Simulation summary

When Rb2AgAuH6 (No. 139) is calculated with r²SCAN, the a is 5.946 angstrom and the unit-cell edge length c is 9.133 angstrom. When La_Sr (site 3 of 3) in Sr7Bi3O2 (No. 139) (substituted fraction x = 1/14) is calculated with r²SCAN, the a is 5.006 angstrom, the unit-cell edge length c is 29.10 angstrom, the ⟨d⟩ from the doped site to its 2 NNs is 2.461 angstrom and the change in cell volume per atom is 0.677 %. We ran r²SCAN on W_Mo in MoRu5 (No. 38) (substituted fraction x = 1/6) and found that its a is 4.303 angstrom, its b-axis length is 2.726 angstrom, its unit-cell edge length c is 14.16 angstrom, its ⟨d⟩ from the doped site to its 12 NNs is 2.706 angstrom and its change in cell volume per atom is 0.077 %. We ran r²SCAN on Pb_Al in LaYAl2 (No. 225) (substituted fraction x = 1/16) and found that its a is 7.450 angstrom, its ⟨d⟩ from the doped site to its 8 NNs is 3.280 angstrom and its change in cell volume per atom is 1.554 %. When AuAsTe (P21/c) is calculated with GGA-PBEsol, the a is 6.153 angstrom, the b-axis length is 5.794 angstrom, the unit-cell edge length c is 8.634 angstrom, the ρ is 8.624 g cm⁻³, the mean nearest-neighbour distance is 2.570 angstrom and the β (conventional cell) is 91.73 °. We ran r²SCAN on Cs2PdNiH6 (P-3m1) and found that its a is 6.221 angstrom, its unit-cell edge length c is 5.000 angstrom, its ρ is 4.330 g cm⁻³, its mean nearest-neighbour distance is 1.938 angstrom and its mean separation ⟨d⟩ between palladium and its 6 closest neighbors is 1.895 angstrom. We ran r²SCAN on Fe3Pd5 (Cmmm) and found that its a is 7.604 angstrom, its b-axis length is 7.789 angstrom and its unit-cell edge length c is 3.803 angstrom. We ran HSE on P substituting for Se in Ag3TeSe3Br (R3m) (1 in 12) and found that its a is 8.173 angstrom, its unit-cell edge length c is 11.96 angstrom, its ⟨d⟩ from the doped site to its 4 NNs is 2.466 angstrom and its change in cell volume per atom is -1.327 %. We ran r²SCAN+D3(BJ) on InGa7Se5S3 (No. 1) and found that its a is 3.725 angstrom, its b-axis length is 6.449 angstrom and its unit-cell edge length c is 16.41 angstrom. When TlAsTe2 (R3m) is calculated with HSE, the a is 4.188 angstrom, the unit-cell edge length c is 24.48 angstrom, the ρ is 7.163 g cm⁻³, the mean nearest-neighbour distance is 2.999 angstrom and the shortest interatomic distance is 2.867 angstrom. We ran r²SCAN on Sc_Y (site 2 of 4) in Y6PdNi (No. 26) (substituted fraction x = 1/24) and found that its a is 9.723 angstrom, its b-axis length is 6.454 angstrom, its unit-cell edge length c is 6.901 angstrom, its ⟨d⟩ from the doped site to its 2 NNs is 2.703 angstrom and its change in cell volume per atom is -0.974 %. We ran r²SCAN on Ga substituting for Hg (site 1 of 2) in Hg2Zn4S5Se (P3m1) (1 in 6) and found that its a is 3.944 angstrom, its unit-cell edge length c is 19.63 angstrom, its ⟨d⟩ from the doped site to its 4 NNs is 2.303 angstrom and its change in cell volume per atom is -0.334 %. When a vanadium-on-Ta substitution in TaWGe (No. 157) (substituted fraction x = 1/9) is calculated with r²SCAN, the a is 7.043 angstrom, the unit-cell edge length c is 3.313 angstrom, the ⟨d⟩ from the doped site to its 13 NNs is 2.899 angstrom and the change in cell volume per atom is -0.737 %. When Cu_Ag in SrMg9Ag2 (No. 191) (substituted fraction x = 1/12) is calculated with r²SCAN, the a is 9.630 angstrom, the unit-cell edge length c is 3.525 angstrom, the ⟨d⟩ from the doped site to its 9 NNs is 2.762 angstrom and the change in cell volume per atom is -0.250 %. We ran r²SCAN on Sb_Pd (site 2 of 2) in D024 TiPd3 (substituted fraction x = 1/36) and found that its a is 5.521 angstrom, its unit-cell edge length c is 9.069 angstrom, its ⟨d⟩ from the doped site to its 12 NNs is 2.825 angstrom and its change in cell volume per atom is 1.213 %. When Ag_Ca in CaFeO2Cl (No. 12) (substituted fraction x = 1/6) is calculated with r²SCAN (remark: not the ground state), the a is 10.02 angstrom, the b-axis length is 3.811 angstrom, the unit-cell edge length c is 8.703 angstrom, the ⟨d⟩ from the doped site to its 3 NNs is 2.443 angstrom and the change in cell volume per atom is -1.127 %. We ran GGA-PBEsol on Ag_Ru (site 2 of 4) in Ru2Co4Cu (No. 156) (25% Ag doping) and found that its a is 2.570 angstrom, its unit-cell edge length c is 28.84 angstrom, its ⟨d⟩ from the doped site to its 12 NNs is 2.733 angstrom and its change in cell volume per atom is 1.647 %. We ran HSE on H_O (1-fold site) in Sn3PO4F3 (No. 1) (substituted fraction x = 1/12) and found that its a is 12.03 angstrom, its unit-cell edge length c is 5.056 angstrom, its mean distance between the dopant and the closest atom is 1.403 angstrom and its change in cell volume per atom is 5.596 %. When Ti2RuRhCo2Al2 (No. 115) is calculated with GGA-PBEsol, the a is 4.166 angstrom, the unit-cell edge length c is 5.921 angstrom, the ρ is 7.619 g cm⁻³, the mean nearest-neighbour distance is 2.551 angstrom and the mean separation ⟨d⟩ between titanium and its 8 closest neighbors is 2.555 angstrom. We ran r²SCAN on Ba_Rb in Rb2AcOsO6 (No. 225) (substituted fraction x = 1/8) and found that its a is 8.702 angstrom, its ⟨d⟩ from the doped site to its 12 NNs is 2.998 angstrom and its change in cell volume per atom is -0.191 %. We ran r²SCAN on Ge_Cu in delafossite ScCuO2 (No. 166) (substituted fraction x = 1/7) and found that its a is 3.195 angstrom, its unit-cell edge length c is 17.32 angstrom, its ⟨d⟩ from the doped site to its 2 NNs is 2.070 angstrom and its change in cell volume per atom is 0.354 %. We ran r²SCAN on P_N (site 3 of 4) in Sc6GaN7 (No. 139) (7.14% P doping) and found that its a is 3.248 angstrom, its unit-cell edge length c is 31.28 angstrom, its ⟨d⟩ from the doped site to its 6 NNs is 2.362 angstrom and its change in cell volume per atom is 5.760 %. We ran r²SCAN on As_Pt in A15 Mo3Pt (substituted fraction x = 1/8) and found that its a is 4.979 angstrom, its ⟨d⟩ from the doped site to its 12 NNs is 2.762 angstrom and its change in cell volume per atom is -0.360 %. We ran r²SCAN on Zn_Ge in Sr2Ir2GaGe (No. 99) (substituted fraction x = 1/4) and found that its a is 4.328 angstrom, its unit-cell edge length c is 7.545 angstrom, its ⟨d⟩ from the doped site to its 4 NNs is 2.563 angstrom and its change in cell volume per atom is 0.985 %. We ran r²SCAN on Mg_Li (site 1 of 3) in Li2PtO3 (No. 12) (substituted fraction x = 1/12) and found that its a is 5.217 angstrom, its b-axis length is 9.053 angstrom, its unit-cell edge length c is 5.092 angstrom, its ⟨d⟩ from the doped site to its 6 NNs is 2.101 angstrom and its change in cell volume per atom is 1.425 %. We ran HSE06+D3 on InSeF (C2/m) and found that its a is 12.57 angstrom, its b-axis length is 3.877 angstrom, its unit-cell edge length c is 5.910 angstrom, its ρ is 5.327 g cm⁻³, its mean nearest-neighbour distance is 2.279 angstrom and its β (conventional cell) is 112.8 °. When N_O (6-fold site) in RbSr2BiO5 (No. 71) (substituted fraction x = 1/20) is calculated with r²SCAN, the a is 4.249 angstrom, the b-axis length is 6.339 angstrom, the unit-cell edge length c is 11.62 angstrom, the ⟨d⟩ from the doped site to its 2 NNs is 2.146 angstrom and the change in cell volume per atom is 0.856 %. When BaCu2Sb2 (No. 129) is calculated with r²SCAN, the a is 4.687 angstrom, the unit-cell edge length c is 10.74 angstrom, the ρ is 7.149 g cm⁻³, the mean nearest-neighbour distance is 2.839 angstrom and the shortest interatomic distance is 2.653 angstrom. We ran r²SCAN on Zr_Ti in Fe2TiO5 (No. 15) (substituted fraction x = 1/4) and found that its a is 10.14 angstrom, its b-axis length is 5.061 angstrom, its unit-cell edge length c is 7.070 angstrom, its ⟨d⟩ from the doped site to its 6 NNs is 2.087 angstrom and its change in cell volume per atom is 2.237 %. We ran r²SCAN on Fe6CoPt (No. 47) and found that its a is 2.882 angstrom, its b-axis length is 4.142 angstrom and its unit-cell edge length c is 8.228 angstrom. We ran GGA-PBEsol on F_O (site 1 of 2) in Na5PuO6 (No. 12) (substituted fraction x = 1/18) and found that its a is 5.810 angstrom, its b-axis length is 9.915 angstrom, its unit-cell edge length c is 5.739 angstrom, its mean distance between the dopant and the closest atom is 2.338 angstrom and its change in cell volume per atom is 0.421 %. When Si_In in BeInAlSe4 (No. 82) (substituted fraction x = 1/8) is calculated with r²SCAN, the a is 5.621 angstrom, the unit-cell edge length c is 10.69 angstrom, the ⟨d⟩ from the doped site to its 4 NNs is 2.360 angstrom and the change in cell volume per atom is -0.537 %.